Formula & Symmetry & Method & Result \\
\hline
P41212 SiO2(001) on P-3m1 Pr2O2S(0001) & - & r²SCAN+rVV10 & separation work 2.26 J/m2; shortest nearest-neighbour distance across the interface 1.63 Å; interface dipole 3.39 eV \\
NbAu₂(10-10) on top of MnO₂(100) & - & r²SCAN+rVV10 & shortest nearest-neighbour distance across the interface 1.90 Å; interface dipole -2.86 eV \\
Ga–Ga₂AsP(110) interface & - & r²SCAN & γ_int 0.820 J/m2 \\
Pnma GaO2H(100) on P4/nmm BaHCl(001) & - & r²SCAN+rVV10 with HSE06 band edges & valence band offset of GaO₂H with respect to BaHCl -2.26 eV; conduction band offset of GaO₂H with respect to BaHCl -1.17 eV \\
InGaAs (In fraction 0.125)/In₀.₀₆₂₅Al₀.₃₁₂₅Ga₀.₆₂₅As₀.₆₈₇₅P₀.₃₁₂₅ interface, (001) orientation, at the in-plane lattice constant of In₀.₁₂₅Al₀.₈₇₅As & - & HSE06 + SOC & conduction band offset of In₀.₀₆₂₅Al₀.₃₁₂₅Ga₀.₆₂₅As₀.₆₈₇₅P₀.₃₁₂₅ with respect to In₀.₁₂₅Ga₀.₈₇₅As 0.491 eV; valence band offset of In₀.₁₂₅Ga₀.₈₇₅As with respect to In₀.₀₆₂₅Al₀.₃₁₂₅Ga₀.₆₂₅As₀.₆₈₇₅P₀.₃₁₂₅ 0.241 eV; computed band gap E_g of In₀.₁₂₅Ga₀.₈₇₅As 1.02 eV; computed band gap E_g of In₀.₀₆₂₅Al₀.₃₁₂₅Ga₀.₆₂₅As₀.₆₈₇₅P₀.₃₁₂₅ 1.75 eV \\
SrNb₄O₆(001) on top of V(100) & - & r²SCAN+rVV10 & separation work 3.66 J/m2; shortest nearest-neighbour distance across the interface 1.95 Å; contact potential difference Φ(SrNb₄O₆) − Φ(V) -0.695 eV \\
HgMgSe (Hg fraction 0.375)/CdSTe (Te fraction 0.25) interface, (001) orientation, at the in-plane lattice constant of InP & - & HSE06 + SOC & conduction band offset of CdS₀.₇₅Te₀.₂₅ with respect to Hg₀.₃₇₅Mg₀.₆₂₅Se -0.00164 eV; valence band offset of Hg₀.₃₇₅Mg₀.₆₂₅Se with respect to CdS₀.₇₅Te₀.₂₅ -0.337 eV; computed band gap E_g of Hg₀.₃₇₅Mg₀.₆₂₅Se 1.69 eV; computed band gap E_g of CdS₀.₇₅Te₀.₂₅ 1.35 eV \\
rhombohedral LaAlO₃(0001) on top of Sr₂Ge(100) & - & r²SCAN+rVV10 & separation work 1.11 J/m2; shortest nearest-neighbour distance across the interface 2.49 Å; interface dipole -0.381 eV \\
RbLaO₂(10-14) on top of LiCl(100) & - & r²SCAN+rVV10 & separation work 0.422 J/m2; shortest nearest-neighbour distance across the interface 1.79 Å; interface dipole -1.05 eV \\
Ca₂PI & #166 & r²SCAN+rVV10 & mass density 3.38 g/cm3; energy above the convex hull of competing phases -67 meV per atom; cohesive energy E_c 4.00 eV per atom \\
RuO₂(110) on top of K₂Se₃(110) & - & r²SCAN+rVV10 & shortest nearest-neighbour distance across the interface 2.44 Å; interface dipole 1.58 eV \\
cubic GaN(100) on top of Ba₂PbO₄(001) & - & r²SCAN+rVV10 & separation work 2.72 J/m2; shortest nearest-neighbour distance across the interface 1.82 Å; interface dipole 1.61 eV \\